A neutral V vacancy (site 2 of 5) in V11Fe (C2/m) (24-atom cell) was studied in r2SCAN+rVV10, where its electronic density of states near the Fermi level (within about 0.4 eV) equals 1.264 states/eV per atom.

Within DFT-LDA, a neutral Pd-site vacancy (site 3 of 5) in tetragonal NbPd14Ag (P4/mmm) (32-atom host supercell) is found to have an electronic density of states near the Fermi level (within about 0.4 eV) of 1.141 states/eV per atom.

Sb at the S position in trigonal TiPt2SSe5 (P3m1) (1 out of 4) was studied in MS1, where its electronic density of states near the Fermi level (within about 0.4 eV) equals 0.275 states/eV per atom.

Within HISS, monoclinic SiC (Cm) is found to have an electronic density of states near the Fermi level (within about 0.4 eV) of 0.058 states/eV per atom.

Within HSE06 hybrid DFT, Ni at the Rh position in cubic IrRhZnAl (F-43m) (1 out of 8) is found to have an electronic density of states near the Fermi level (within about 0.4 eV) of 0.214 states/eV per atom.

Within r2SCAN+SOC, La substituting for Ca in Sr2CaTaO6 (P21/c) (1 in 4) is found to have an electronic density of states near the Fermi level (within about 0.4 eV) of 0.886 states/eV per atom.

Within r2SCAN-L, monoclinic ZrMo3C2N2 (C2/m) is found to have an electronic density of states near the Fermi level (within about 0.4 eV) of 0.310 states/eV per atom.

Mn substituting for Ru in RuNi7 (Fm-3m) (1 in 4) was studied in r2SCAN meta-GGA, where its electronic density of states near the Fermi level (within about 0.4 eV) equals 1.002 states/eV per atom, its electron spin polarization in an energy window around E_F equals -61.65 %, its total spin magnetic moment of the cell equals 29.99 Bohr magnetons and its largest local magnetic moment (spin contribution) equals 3.655 Bohr magnetons.

P at the Se position (site 3 of 4) in trigonal ordered PtSe1.6Te0.4 (P-3m1) (1 out of 24) was studied in WC, where its electronic density of states near the Fermi level (within about 0.4 eV) equals 0.307 states/eV per atom.

Be at the Sn position in A15 Mo3Sn (1 out of 8) was studied in HSE06 hybrid DFT, where its electronic density of states near the Fermi level (within about 0.4 eV) equals 0.435 states/eV per atom.

tetragonal CaPt7Bi2P2 (I4/mmm) was studied in HSEsol, where its electronic density of states near the Fermi level (within about 0.4 eV) equals 0.287 states/eV per atom.

orthorhombic W2Mo2Ru10AgIr (Imm2) was studied in HISS, where its electronic density of states near the Fermi level (within about 0.4 eV) equals 0.408 states/eV per atom and its enthalpy of mixing ΔH_mix from the Amm2 end members WMoRu5Ag and WMoRu5Ir equals -16.57 meV atom⁻¹.

monoclinic La3Y3P2As4 (C2) was studied in r2SCAN-L, where its electronic density of states near the Fermi level (within about 0.4 eV) equals 0.095 states/eV per atom.

monoclinic Ti3Pt5Ag4 (Cm) was studied in r2SCAN meta-GGA, where its electronic density of states near the Fermi level (within about 0.4 eV) equals 0.711 states/eV per atom.

La6SbBi5 (C2/m) was studied in HSE12s, where its electronic density of states near the Fermi level (within about 0.4 eV) equals 0.112 states/eV per atom.

Sb at the Ir position in trigonal IrSn (P-3m1) (1 out of 18) was studied in MS-PBEl, where its electronic density of states near the Fermi level (within about 0.4 eV) equals 0.448 states/eV per atom.

Within r2SCAN meta-GGA, Fe at the Pt position in orthorhombic LaPtPdGa2 (Cmme) (1 out of 6) is found to have an electronic density of states near the Fermi level (within about 0.4 eV) of 0.584 states/eV per atom, an electron spin polarization in an energy window around E_F of -2.31 %, a total spin magnetic moment of the cell of 2.271 Bohr magnetons and a largest local magnetic moment (spin contribution) of 2.710 Bohr magnetons.

Within DFT (PBEsol), Ag at the Rh position in rhombohedral LaRhSn2 (R-3m) (1 out of 8) is found to have an electronic density of states near the Fermi level (within about 0.4 eV) of 0.491 states/eV per atom.

Within DFT (PBEsol), Co at the Rh position in tetragonal SmRhSi3 (I4mm) (1 out of 5) is found to have an electronic density of states near the Fermi level (within about 0.4 eV) of 1.636 states/eV per atom and an electron spin polarization in an energy window around E_F of 81.58 %.

hexagonal BaRh6Ge4 (P-6m2) was studied in SOGGA, where its electronic density of states near the Fermi level (within about 0.4 eV) equals 0.438 states/eV per atom.

Neutral Pd on the Rh site in tetragonal RhPdIn2 (P4/mmm) (32-atom host supercell) was studied in DFT (PBEsol), where its electronic density of states near the Fermi level (within about 0.4 eV) equals 0.451 states/eV per atom.

Within HISS, Pt substituting for Au (site 1 of 3) in La2Au4Al3Si (P-4m2) (1 in 16) is found to have an electronic density of states near the Fermi level (within about 0.4 eV) of 0.387 states/eV per atom.

Within DFT (PBEsol), Sc2As (P-62m) is found to have an electronic density of states near the Fermi level (within about 0.4 eV) of 1.104 states/eV per atom.

Within DFT (PBEsol), Si substituting for Al (next to 6 Al, 2 Ir and 5 Pd) in IrPd3Al4 (R3) (1 in 16) is found to have an electronic density of states near the Fermi level (within about 0.4 eV) of 0.361 states/eV per atom.

Neutral H at an interstitial site in orthorhombic RhNi4CuAl6 (Amm2) (24-atom host supercell) was studied in optB86b-vdW, where its electronic density of states near the Fermi level (within about 0.4 eV) equals 0.353 states/eV per atom.

hexagonal ScPtSn (P-62m) was studied in HSE06 hybrid DFT, where its electronic density of states near the Fermi level (within about 0.4 eV) equals 0.220 states/eV per atom.

Within DFT (PBEsol), Cr at the Fe position (next to 4 Fe, 4 Mn and 4 Ni) in tetragonal MnFe2Ni2 (P4/mmm) (12.5% Cr-doped) (remark: doubtful) is found to have an electronic density of states near the Fermi level (within about 0.4 eV) of 1.024 states/eV per atom, an electron spin polarization in an energy window around E_F of -7.52 %, a total spin magnetic moment of the cell of 16.32 Bohr magnetons and a largest local magnetic moment (spin contribution) of 2.756 Bohr magnetons.

Ga substituting for Ge in Mn2Ge (P63/mmc) (1 in 12) was studied in HSE06 hybrid DFT, where its electronic density of states near the Fermi level (within about 0.4 eV) equals 0.351 states/eV per atom, its electron spin polarization in an energy window around E_F equals -31.66 %, its total spin magnetic moment of the cell equals 79.22 Bohr magnetons and its largest local magnetic moment (spin contribution) equals 3.529 Bohr magnetons.

Vanadium at the Cr position in cubic ordered Hf0.5Zr0.5Cr2 (F-43m) (1 out of 16) was studied in HSE06 hybrid DFT, where its electronic density of states near the Fermi level (within about 0.4 eV) equals 0.535 states/eV per atom.

Ge at the C position (site 1 of 2) in Ta4AlC3 MAX phase (16.7% Ge-doped) was studied in r2SCAN meta-GGA, where its electronic density of states near the Fermi level (within about 0.4 eV) equals 0.434 states/eV per atom.

Within DFT (PBEsol), Pb substituting for Bi (site 1 of 2) in CaBi2RuO6 (R3) (1 in 6) is found to have an electronic density of states near the Fermi level (within about 0.4 eV) of 0.334 states/eV per atom, an electron spin polarization in an energy window around E_F of -58.22 %, a total spin magnetic moment of the cell of 6.999 Bohr magnetons and a largest local magnetic moment (spin contribution) of 1.387 Bohr magnetons.

A neutral I-site vacancy in rhombohedral Mo3Se3I (R-3) (28-atom host supercell) was studied in optB88-vdW, where its electronic density of states near the Fermi level (within about 0.4 eV) equals 0.504 states/eV per atom.